We ran PBEsol on the (110) surface of Na2ClF [P4/mmm] (13.3 Å film) and found that its ionization potential is 6.5 eV. In the lab, CrSb2 (phase not stated) shows an ordered moment of 1.94 μB (for Cr, 4 K, neutron diffraction). We ran PBE on CuAl2-type CrSb2 [I4/mcm] and found that its mean density of states in a window of roughly ±0.4 eV centred on E_F is 0.688 states/eV per atom, its spin polarization ratio near the Fermi energy is 22.43 % and its maximum local spin moment is 2.229 Bohr magnetons. We ran RPBE on Cu₂SrAs₂ [I4/mmm] and found that its mean density of states in a window of roughly ±0.2 eV centred on E_F is 0.358 states/eV per atom. When a neutral tantalum vacancy defect (Va_Ta) in VTa₂C₃ [P3̄m1] (24-atom supercell, elemental reference states) is calculated with PET-MAD-S 1.6 (machine-learned potential), the E_form is 4.4 eV. We ran LDA on a (10-10) film of CrPtSb₂ (about 7 Å thick, with bismuth in place of the outermost antimony) and found that its computed energy gap is 0.0 eV. When Ge substituting for Si (next to 4 Pt, 3 Ti and 2 Zr) in ZrTiPt2Si2 [Pmn21] (1 in 8) is calculated with r²SCAN, the computed energy gap between occupied and unoccupied states is 0.000 eV. We ran PBEsol on Ga₂In₃P₃As₂(112̄0) [R3m] (8.2 Å thick film) and found that its ionization potential is 5.2 eV. We ran TPSS on the (100) surface of Al2GaAs3 [I-4m2] (8.0 Å film) and found that its electron affinity (EA) is 4.2 eV.